Simulation summary

With DFT-r2SCAN, we obtain for a P atom occupying an Al lattice site in 2H-AlN (electrically neutral) a phosphorus–nitrogen distance for the 3 closest nitrogen neighbors of 1.78 Å, a radial force constant k_r between P and each of its 3 nearest N neighbours of 9.8 eV/Å², an interatomic distance r(P–N) to the 4th closest N atom of 2.80 Å and a P–N stretching force constant for the 4th nearest N atom of 1.2 eV/Å². Calculations on a P interstitial in BN [F-43m, #216] (defect charge of +3) with DFT-HSE06 (remark: from a small supercell, whose images affect the defect strongly) yield a phosphorus–nitrogen distance for the 3 closest nitrogen neighbors of 1.67 Å, a radial force constant k_r between P and each of its 3 nearest N neighbours of 21.5 eV/Å², an interatomic distance r(P–N) to the 4th closest N atom of 1.78 Å, a P–N stretching force constant for the 4th nearest N atom of 6.9 eV/Å², a distance between P and its nearest B neighbour of 1.90 Å and a bond-stretching force constant k between P and its nearest B neighbor of 12.4 eV/Å².